Computed values

crystal & case & method & remark & result \\
\hline
OH-terminated amorphous InGaZnO4 (6.9 OH/nm²) & reaction O-ZrCl3* + H2O → O-ZrCl2(OH)* + HCl (co-reactant's ligand exchange; following O-H* + ZrCl4 → O-ZrCl3* + HCl; the grafted Zr is bonded to one O and one OH of the surface), 1.16 nm² cell & r2SCAN+rVV10 & this method missed its lab check on barriers; a higher saddle may lie on the way; one patch of a glass that a learned potential made; other bonds change too; the reference surface relaxed to a lower form & activation barrier (from the adsorbed state) 1.14 eV; transition-state energy (relative to the separated reactants) 0.22 eV; reverse barrier (from the adsorbed products) 0.10 eV; overall barrier (largest rise from any state to a later one, desorption included) 1.42 eV \\
clean Si(001)-2×1, calculated in a cell of four dimers & reaction PH3(g) → PH2* + H* (dissociative adsorption) at the two atoms of one dimer (bare Si and bare Si), 1.18 nm² cell & r2SCAN+rVV10 & this method missed its lab check on barriers & activation barrier (from the adsorbed state) 0.71 eV; transition-state energy (relative to the separated reactants) -0.58 eV; reverse barrier 1.81 eV \\
clean 2×1 surface of pseudomorphic Si0.75Ge0.25(001) with the Si in-plane lattice parameter (in-plane strain −1.0%) & reaction Si2H6(g) → Si2H5* + H* (dissociative adsorption) at the two atoms of one dimer (bare Ge and bare Ge), 2.36 nm² cell & RPBE//r2SCAN+rVV10 & r2SCAN+rVV10 missed its lab check on barriers; one random arrangement of the alloy & activation barrier (from the adsorbed state) 0.72 eV; transition-state energy (relative to the separated reactants) 0.83 eV; reverse barrier 1.63 eV; overall barrier (largest rise from any state to a later one) 0.83 eV \\
Si(110) surface with its remaining dangling bonds terminated by H & reaction GeH4(g) → GeH3* + H* (dissociative adsorption) at two bonded surface atoms (bare Ge and bare Ge), 1.25 nm² cell & RPBE//r2SCAN+rVV10 & r2SCAN+rVV10 missed its lab check on barriers & activation barrier (from the adsorbed state) 0.80 eV; transition-state energy (relative to the separated reactants) 0.98 eV; reverse barrier 2.03 eV; overall barrier (largest rise from any state to a later one) 0.98 eV \\
hydroxylated monoclinic HfO2(001) with 7.6 bridging OH/nm² & reaction O-H* + HfCl4 → O-HfCl3* + HCl (first ligand exchange), 1.06 nm² cell & r2SCAN+rVV10 & this method missed its lab check on barriers; a higher saddle may lie on the way; a lower path may exist; the saddle covers only a later part of the step & activation barrier (from the adsorbed state) 1.41 eV; transition-state energy (relative to the separated reactants) -1.44 eV; reverse barrier (from the adsorbed products) 0.63 eV \\
a-TiO2 with a surface OH coverage of 4.1 per nm² & reaction O-H* + Mo(cht)(CO)3 → O-Mo(CO)3(cht·H)* (Mo(cht)(CO)3 = tricarbonyl(cycloheptatriene)molybdenum), 1.46 nm² cell & r2SCAN+rVV10 & this method missed its lab check on barriers; one patch of a glass that a learned potential made & activation barrier (from the adsorbed state) 0.73 eV; transition-state energy (relative to the separated reactants) -0.37 eV \\
amorphous SiO2 with 4.1 OH per nm² & reaction O-SiH2(NHtBu)* + H2O → O-SiH2(OH)* + tBuNH2 (co-reactant's ligand exchange; following O-H* + SiH2(NHtBu)2 → O-SiH2(NHtBu)* + tBuNH2; the grafted Si is bonded to one O of the surface), 1.45 nm² cell & RPBE//r2SCAN+rVV10 & r2SCAN+rVV10 missed its lab check on barriers; a higher saddle may lie on the way; one patch of a glass that a learned potential made & activation barrier (from the adsorbed state) 0.34 eV; transition-state energy (relative to the separated reactants) 0.21 eV; overall barrier (largest rise from any state to a later one, desorption included) 0.45 eV \\
AlN(0001):H & reaction GaH(g) + H* → GaH2* (insertion in a surface bond) at a surface Al atom, H on three top atoms in four, 1.00 nm² cell & HSE06-D3(BJ)//r2SCAN+rVV10 & not checked against measurements & activation barrier (from the adsorbed state) 1.38 eV; transition-state energy (relative to the separated reactants) -1.59 eV; reverse barrier 1.38 eV \\
bare GaAs(001)-c(4×4)α & reaction SiH4(g) → SiH3* + H* (dissociative adsorption; SiH3 goes to the As atom and H to the Ga atom) at the two atoms of one dimer (bare Ga and bare As), the dimer is the middle one of its block, 1.28 nm² cell & r2SCAN+rVV10 & this method missed its lab check on barriers & activation barrier (from the adsorbed state) 1.06 eV; transition-state energy (relative to the separated reactants) 0.72 eV; reverse barrier 1.25 eV; overall barrier (largest rise from any state to a later one) 1.06 eV \\
bare W(110) slab & reaction Hacac → C5H7O2* + H* (by C-H scission; Hacac = acetylacetone (enol)), 1.13 nm² cell & optB88-vdW//r2SCAN+rVV10 & r2SCAN+rVV10 missed its lab check on barriers & activation barrier (from the adsorbed state) 0.21 eV; transition-state energy (relative to the separated reactants) -2.21 eV \\
bare Ru(0001) & reaction PhCOOH → C7H5O2* + H* (by O-H scission; PhCOOH = benzoic acid), 1.01 nm² cell & optB88-vdW//r2SCAN+rVV10 & r2SCAN+rVV10 missed its lab check on barriers & activation barrier (from the adsorbed state) 0.51 eV; transition-state energy (relative to the separated reactants) -2.07 eV \\
a-Si3N4 surface at coverages of 4.3 nm⁻² for NH2 and 4.3 nm⁻² for NH & etch step (*N)3Si(NH2) + HF(g) → (*N)2SiF(NH2) + *NH (HF breaking the Si-N back bond), at the Si that starts bonded to N at 1.72, N at 1.75, N at 1.77 and N at 1.77 Å, whose 1.77 Å bond breaks, 1.16 nm² cell & HSE06-D3(BJ)//r2SCAN+rVV10 with a ωB97M-V cluster correction & r2SCAN+rVV10 missed its lab check on barriers; a higher saddle may lie on the way; its edge-sharing tetrahedra may be unusually reactive; one patch of a glass that a learned potential made; one site of one small amorphous model; the saddle covers only a later part of the step; the surface is metastable, as it has a lower form & activation barrier (from the adsorbed state) 1.87 eV; transition-state energy (relative to the separated reactants) 1.00 eV \\
pristine IrO2(110) surface & etch step CH3Cl(g) → CH3 (on 1 Ir) + Cl (on 1 Ir) (CH3Cl breaking its C-Cl bond), 1.20 nm² cell & rev-vdW-DF2//r2SCAN+rVV10 & not checked against measurements; its electronic state is in doubt & activation barrier (from the adsorbed state) 0.90 eV; transition-state energy (relative to the separated reactants) -0.51 eV; reverse barrier 1.82 eV \\
amorphous Al2O3 with 7.2 F/nm² & ligand transfer F* + Si(CH3)4 → CH3* + SiF(CH3)3, which hands CH3 to a top Al atom (originally bonded to 2 O and 2 F), 1.11 nm² cell & ωB97M-V//r2SCAN+rVV10 & r2SCAN+rVV10 missed its lab check on barriers; a higher saddle may lie on the way; one patch of a glass that a learned potential made; the surface is metastable, as it has a lower form & activation barrier (from the adsorbed state) 1.44 eV; transition-state energy (relative to the separated reactants) 0.89 eV; reverse barrier (from the adsorbed products) 1.03 eV; overall barrier (largest rise from any state to a later one, desorption included) 1.44 eV \\
hydroxylated monoclinic ZrO2(-111) with 4.5 bridging OH/nm² & reaction O-H* + TiCl4 → O-TiCl3* + HCl (first ligand exchange), 1.33 nm² cell & ωB97M-V//r2SCAN+rVV10 & r2SCAN+rVV10 missed its lab check on barriers & activation barrier (from the adsorbed state) 1.01 eV; transition-state energy (relative to the separated reactants) -2.02 eV; reverse barrier (from the adsorbed products) 0.54 eV; overall barrier (largest rise from any state to a later one, desorption included) 1.01 eV \\